formula, case, lab value, theory, remark, result
graphite-type C(0001) with a Ga(010) overlayer, -, "Ga on C (graphite): work of adhesion 0.18 J/m² (373 K, liquid metal, wetting angle)", r²SCAN+rVV10, this method failed its lab check, ideal work of separation 0.33 J/m2; work of adhesion (limited to the metal's work of cohesion) 0.33 J/m2; equilibrium contact angle 139 °
ZrNi3(10-10) [P6_3/mmc] contact to GeS(100) [Pnma], -, -, r²SCAN+rVV10 with HSE06 band edges, this method failed a lab check: a barrier's change between two metals on one substrate, n-type SBH 0.75 eV; p-type SBH 0.94 eV
interface of Ga0.3125Al0.6875As with AlAs on In0.25Al0.75P(001), -, -, HSE06 with spin–orbit coupling, -, barrier height for electrons going from Ga0.3125Al0.6875As to AlAs -0.173 eV; barrier height for holes going from Ga0.3125Al0.6875As to AlAs 0.195 eV; computed band gap Eg of Ga0.3125Al0.6875As 1.822 eV; computed band gap Eg of AlAs 1.843 eV
As_Si at the A-type CoSi2/Si(111) interface, 1.95·10¹⁴ at./cm², -, HSE06, the contact is strongly strained; an idealized interface; the same calculation in r2SCAN failed its lab check, "energy on the substitutional site in the interior of Si relative to the main interface site 0.36 eV; energy change on moving the impurity from the main interface site to a substitutional site in the third atomic layer of Si 0.11 eV; dopant energy on the Si lattice site in the second Si atomic layer from the interface, relative to the primary interface site 0.00 eV; ΔE (substituting for Si in bulk CoSi2, relative to the main interface site) 0.28 eV"
Pt(110) [Fm-3m] contact to AgGaS2(101) [I-42d], -, -, r²SCAN+rVV10 with HSE06 band edges, this method failed a lab check: a barrier's change between two metals on one substrate, n-type SBH 1.31 eV; p-type SBH 0.96 eV
interface of CdTe with InSb on CdTe(110), -, -, HSE06 with spin–orbit coupling, this method failed a lab check: barrier for electrons, barrier height for electrons going from CdTe to InSb -0.482 eV
Ca4Al6O13(100) [I-43m] on KLaS2(10-14) [R-3m], -, -, r²SCAN+rVV10 with HSE06 band edges, -, barrier height for holes going from Ca4Al6O13 to KLaS2 -1.13 eV; barrier height for electrons going from KLaS2 to Ca4Al6O13 1.02 eV
Nb3Si2(100) [P4/mbm]/HfN(100) [Fm-3m] stack, -, -, r²SCAN+rVV10, -, ideal work of separation 2.73 J/m2; minimum atom–atom distance between film and substrate 2.22 Å; work function difference (Nb3Si2 minus HfN) 1.27 eV
"CaSi on Si(001), with segregated As", -, -, r²SCAN with HSE06 band edges, this method failed its lab check, n-type SBH 0.27 eV; p-type SBH 0.85 eV
LaAlO3(110) [Pm-3m]/NiSi2(110) [Fm-3m] stack, -, -, r²SCAN+rVV10, this method missed its lab check, film's static dielectric constant along the surface normal 29.7
Pnma LaScO3(001) on Fm-3m Au(110), -, -, r²SCAN+rVV10, this method missed its lab check, "film material's bulk k-value (static, out-of-plane) 29.9; clamped-ion bulk permittivity of the film material in the film thickness direction 4.74"
CdS(110) [F-43m] on Ge(110) [Fd-3m], -, "the interface of Ge with CdS: conduction band offset 0 eV (in size, amorphous Ge on cleaved CdS, photoemission)", r²SCAN+rVV10 with HSE06 band edges, this method missed its lab check, barrier height for electrons going from Ge to CdS -0.46 eV
BaTiO3(210) [P4mm] (distorted by relaxation)/RuAl(110) [Pm-3m] stack, -, -, r²SCAN+rVV10, this method missed its lab check, out-of-plane high-frequency dielectric constant of the film 5.62
"La5Si3 on Si(001), with segregated Sc", -, -, r2SCAN, -, specific interface energy γi -0.10 J/m2
Li-terminated LiAlO2(101) with a Ta(110) overlayer, -, -, r²SCAN+rVV10 with HSE06 band edges, -, n-type SBH 1.59 eV
SnS(100) [Pnma] on CeO2(111) [Fm-3m], -, -, r²SCAN+rVV10 with HSE06 band edges, -, barrier height for holes going from SnS to CeO2 2.45 eV